{"formula": "Nb6VRu5", "sg": "Cmmm", "xc": "r2SCAN", "interband ε2 (3 eV)": 26, "interband ε2 (5 eV)": 19}
{"formula": "Al5FeTi", "sg": "P4/mmm, tetragonal", "xc": "r2SCAN", "bulk modulus [GPa]": 111}